Computed values

1. Bi2IrMg6 (P-62m): r2SCAN meta-GGA Vzz(Ir) 9.83 ×10²¹ V/m², EFG asymmetry parameter η at the Ir site 0.00, Ir NQCC (absolute value) 194 MHz, highest zero-field quadrupole resonance frequency of the Ir nuclei 97.0 MHz
2. ZnAu2AgCa2 (Ibam): r2SCAN meta-GGA Vzz(Au) -3.20 ×10²¹ V/m², EFG asymmetry parameter η at the Au site 0.72, Au NQCC (absolute value) 42.3 MHz, highest zero-field quadrupole resonance frequency of the Au nuclei 22.9 MHz
3. In3IrRhZr3 (P-6): r2SCAN meta-GGA Vzz(Ir) 28.0 ×10²¹ V/m², EFG asymmetry parameter η at the Ir site 0.00, Ir NQCC (absolute value) 552 MHz, highest zero-field quadrupole resonance frequency of the Ir nuclei 276 MHz
4. PtCu6Au3 (P21/m): r2SCAN meta-GGA Vzz(Pt) -1.88 ×10²¹ V/m², EFG asymmetry parameter η at the Pt site 0.71